Calculated properties

r2SCAN run on an O vacancy near the interface of Si4O5N2 on Si(001), 4.8 Å into the amorphous Si4O5N2 from interface 2, at a site bonded to 2 Si (remark: one site in one model; one charge is only metastable; the carrier is trapped on other atoms nearby; its rebonding leaves an atom further out short of a bond; not converged with the cell's size; the same calculation in HSE06 missed its lab check) finished: transition level above valence band of Si (+2/+1) = -0.06 eV
rev-vdW-DF2 run on clean Ru(0001), band of the umbrella of CH3 bonded to C (2 modes per cell) at the reacting site before the step ZnEt* → Zn* + Et* (earlier: ZnEt2 dissociates at its bond to Et), cell area 1.0 nm² (remark: such values missed their lab check in r2SCAN+rVV10) finished: harmonic wavenumber (intensity-weighted mean) = 1357 cm-1
RPBE//r²SCAN+rVV10 run on (0001)-oriented beta-Si3N4 with surface concentrations of 6.0 NH2/nm2 and 6.0 NH/nm2, reaction N-AlEt2* + NH3 + NH3 → N-AlEt(NH2)* + C2H6 + NH3 (co-reactant's ligand exchange; following N-H* + AlEt3 → N-AlEt2* + C2H6; the grafted Al is bonded to one N and two NH2 of the surface), 1.50 nm² supercell (remark: r2SCAN+rVV10 missed its lab check on barriers; other bonds change too) finished: activation barrier (from the adsorbed state) = 1.30 eV
G0W0@ωB97X-D3(BJ)//ωB97X-D3(BJ) run on gaseous MgCl(SH), name: chloro(sulfanyl)magnesium (remark: not checked against measurements) finished: binding energy of occupied level 2 (counted from the highest, with levels of like energy grouped) = 11.0 eV, binding energy of occupied level 3 (counted from the highest, with levels of like energy grouped) = 11.7 eV, binding energy of occupied level 4 (counted from the highest, with levels of like energy grouped) = 12.9 eV, binding energy of occupied level 5 (counted from the highest, with levels of like energy grouped) = 14.0 eV, binding energy of occupied level 6 (counted from the highest, with levels of like energy grouped) = 22.0 eV, binding energy of occupied level 7 (counted from the highest, with levels of like energy grouped) = 24.2 eV
HSE06 run on substitutional F on the O site in amorphous Ga-Zn-O (Ga:Zn = 1:2), Fermi level at the conduction-band minimum, relative to ½F2 and ½O2 (remark: a learned potential made the glass; not checked against measurements) finished: standard deviation over sites of the formation energy (charge +1) = 0.31 eV
ωB97M-V/C-PCM//B3LYP-D4 run on HF-induced Si–O bond scission in Si(CH3)(OH)2–OSiH3 (low-k OSG cluster model) in water, 4 additional explicit water molecules, 1 M etchant, associative mechanism (remark: this method missed its lab check; in ωB97M-V/SMD it lies below a neighboring minimum, so is no barrier from that side) finished: Gibbs energy of the second transition state relative to the separated reactants (H transfer, 25 °C) = 56.3 kJ/mol, Gibbs energy of the third transition state relative to the separated reactants (Si-O breaks, 25 °C) = 48.1 kJ/mol
r²SCAN+rVV10 run on a free-standing (111) film of 6 cation layers cut from monoclinic (P21/c) ZrO2, bare, doped with 1 Sr for Zr and 1 O vacancy per 49 Å² cell, dopants in the outermost cation layer (remark: this method missed its lab check) finished: segregation energy from the film's middle (negative if favorable) = -2.011 eV per Sr
r²SCAN + Kubo-Greenwood on PBEsol geometries run on Mo (space group Im-3m), randomly distributed substitutional Ag on Mo sites, concentration of 12.0 per 100 host sites, no thermal vibrations, isotropic average finished: residual resistivity = 63.5 μΩ cm, residual resistivity per defect concentration = 5.3 μΩ cm per % of sites
HSE06 ΔSCF run on bilayer of a-Al2O3 on top of a-InGaZn4O7, Al atom (bonded to 5 O at 1.76 to 1.90 Å; 4.6 Å from the defect's centre; 3.3 Å into the amorphous Al2O3 from the other interface) at an O vacancy with added H (charge +3; 3.7 Å into the amorphous Al2O3 from the interface) in a stack (remark: atoms' shifts narrowly missed their lab check; one small model of the interface; includes a wider rearrangement of the stack; atoms move off their sites; the passivant doesn't stay bonded at the defect; a lower structure may be missing; the frozen core made Al's shifts 12% off in test molecules) finished: core-level Al 2p binding-energy shift (relative to the same atom without the defect) = 0.77 eV
optB86b-vdW on r²SCAN geometries run on N3Ta4 (space group I4/mmm), rhodium interstitial migration, ordered-vacancy NaCl-type structure (remark: not checked against measurements) finished: migration barrier (within the (001) plane) = 3.20 eV, upper bound on the migration barrier (in all three dimensions) = 4.28 eV, solution energy at the highest saddle (against bulk Rh) = 7.60 eV
HSE06 run on CdMg3Te4 (space group P-43m), oxygen replacing tellurium, atomically ordered alloy finished: highest stable charge = 0.00 e
r2SCAN run on NTa (space group P-6m2), (10-10) cleavage through a layer of substitutional Cu on Ta sites, WC prototype, Cu coverage 2.95 nm⁻², i.e. 1 Cu per 4 primitive in-plane cells, charge-neutral supercell, cut through an interplanar gap of 1.70 Å, one face N-terminated and the other Ta-terminated (remark: r2SCAN probably overstates the clean faces' magnetism) finished: rigid separation energy (rigidly separated, far apart) = 4.986 J/m²
r²SCAN-D4//ωB97X-D3(BJ) run on gas-phase formation of MoO2(SiCl3)F and SiCl3F from MoO2F2 and Si2Cl6 by silylation (remark: not checked against measurements; a species has a lower, rearranged form) finished: reaction enthalpy at 298 K = -13.7 kJ/mol
r²SCAN+rVV10 run on SiO2 (amorphous, Si:OH = 6:1, model formula Si36O75H6), reaction Si-OH + CH3OH → Si-OCH3 + H2O of one molecule with one Si-OH bond, at one 1.61 Å bond picked as typical, with the attacked Si bonded to 4 O, and the leaving O to 1 H and 1 Si at an angle of 122° to the bond, in the product (remark: the glass is a bond-switching model) finished: Bader charge of the attacked Si = 3.26 e, Bader charge of the molecule's O = -1.41 e
r²SCAN+rVV10 run on a-HfO2 with 6.7 OH/nm², reaction O-H* + Ta(NtBu)(NEt2)3 → O-Ta(NtBu)(NEt2)2* + HNEt2 (first ligand exchange), 1.19 nm² surface cell (remark: not checked against measurements; one patch of a glass that a learned potential made; other bonds change too) finished: reaction energy (from the separated reactants to the separated products) = -1.77 eV, reaction energy (from the separated reactants to the adsorbed products, before desorption) = -2.50 eV, desorption energy of the gaseous product = 0.73 eV
r²SCAN on r²SCAN+rVV10 geometries run on free-standing α-PbO2-type (Pbcn) GeO2(001) slab with 6 cation layers, clean slab, indexed to a 4.3 × 5.3 × 4.8 Å bulk cell (remark: not checked against measurements) finished: surface energy (mean of both faces) = 1.42 J/m²
LDA run on rocksalt SrO with 8 Sr replaced by Ba in a supercell of 16 formula units, one SQS supercell relaxed to zero stress, P1 symmetry, apc ≤ bpc ≤ cpc, monodomain, fixed-strain response at T = 0 K (remark: the same calculation in r2SCAN+rVV10 missed its lab check; a very soft mode makes the permittivity uncertain along one axis; the cell is polar, so this may be a frozen ferroelectric's response) finished: mean static permittivity = 63.6, static permittivity along a = 51.8, static permittivity along b = 54.0, static permittivity along c = 84.8
rev-vdW-DF2 run on Al2O3(1-102) (α phase, clean surface), ordered monolayer of the amine C8H19N (R-NH2 → RNH2*, R = octyl), grafting density 2.74 molecules/nm², 2 per simulation cell (remark: not checked against measurements) finished: reaction energy per molecule (from the uncoated surface and the gas, negative if favourable) = -2.28 eV, reaction energy per area (from the uncoated surface and the gas, negative if favourable) = -6.3 eV/nm²
HSE06 run on Al2O3 on (0001)-oriented Al0.25Ga0.75N, O atom (bonded to 3 Al at 1.82 to 1.85 Å; 1.5 Å from the defect's centre; 3.7 Å into the amorphous Al2O3 from the interface at the Ga face (0001) of Al0.25Ga0.75N) at an O vacancy (charge +2; 2.7 Å into the amorphous Al2O3 from the interface at the Ga face (0001) of Al0.25Ga0.75N) in a stack (remark: one small model of the interface; the glass has partly ordered) finished: intrinsic-atomic-orbital (IAO) charge of O (ground state) = -0.89 e
PBEsol run on AlN(10-10) fully covered with Al–OH and N–H groups (one adsorbate per top-layer Al or N), band of the O-H stretch of OH bonded to Al (one mode per cell) at the reacting site after the step O-H* + MoO2Cl2 → O-MoO2Cl* + HCl, cell area 0.9 nm² (remark: the product may have lower forms) finished: harmonic wavenumber = 3725 cm-1
r²SCAN+rVV10 run on otherwise hydrogen-covered silicon (110) face, band of the Si-Cl stretch of Cl bonded to Si (one mode per cell) at the reacting site after the step SnCl4(g) → SnCl3* + Cl* (at two bonded surface atoms (bare Si and bare Si)), cell area 1.3 nm² (remark: not checked against measurements; the product may have lower forms) finished: infrared intensity (per cell, field normal to the surface) = 6.3 km/mol
r²SCAN+rVV10 run on layered hexagonal (held flat) AlN with Sr on 4.17% of the cation sites and Si on 4.17% of the cation sites, stress-free, one quasi-random Al44Sr2Si2N48 cell (remark: the same calculation in HSE06 missed its lab check) finished: theoretical band gap (counting any defect levels) = 3.46 eV
HSE06 run on A-type La2O3, complex formed by nitrogen replacing oxygen and a lanthanum vacancy, charge -3, spin 1/2, on the O site with 6 La at a mean 2.73 Å, about C1 symmetry, nucleus: O with 4 La at 2.36 to 2.44 Å, 4.72 Å from the atom with the most spin finished: net p spin on the atom (in its PAW sphere) = 0.017 electrons
r2SCAN run on amorphous multicomponent oxide with In, Ga and Zn cations in a mole ratio of 3:2:1, In atom (bonded to 5 O at 2.08 to 2.24 Å), defect-free, melt-quenched sample 6 (remark: such values missed their lab check, which had only other elements; a learned potential made the glass) finished: quadrupole coupling C_Q of ¹¹⁵In = -106 MHz, field-gradient asymmetry η = 0.88